Computed values

- 4H-SiC, substitutional vanadium on the Si site, in its lowest form at each charge: HSE06 hybrid DFT (remark: not checked against measurements) minimum principal component of the elastic dipole tensor for q = 0 (positive = expansive) 3.3 eV, intermediate principal elastic dipole component, charge 0 (sign convention: positive = expansive) 5.3 eV, largest principal value of the elastic dipole tensor in charge state 0 (positive for lattice expansion) 7.6 eV
- m-HfO2, complex of substitutional Lu on the Hf site and substitutional Nb on the Hf site, in its lowest form at each charge: DD-r²SCAN (remark: the supercell may bias an open shell's anisotropy; not checked against measurements) lowest eigenvalue of the elastic dipole tensor in charge state -1, with the Fermi level at the VBM (positive for lattice expansion) 3.0 eV, elastic dipole P_mid (intermediate eigenvalue, positive for outward expansion of the crystal), charge -1, EF = VBM 4.1 eV, largest principal value of the elastic dipole tensor in charge state -1 with the Fermi level at the VBM (positive for lattice expansion) 8.5 eV
- α-Al2O3, complex of substitutional Ga on the Al site and substitutional Si on the Al site, in its lowest form at each charge: r2SCAN meta-GGA (remark: not checked against measurements) lowest eigenvalue of the elastic dipole tensor in charge state -1, with the Fermi level at the VBM (positive for lattice expansion) 7.8 eV, elastic dipole P_mid (intermediate eigenvalue, positive for outward expansion of the crystal), charge -1, EF = VBM 23.8 eV, largest principal value of the elastic dipole tensor in charge state -1 with the Fermi level at the VBM (positive for lattice expansion) 23.8 eV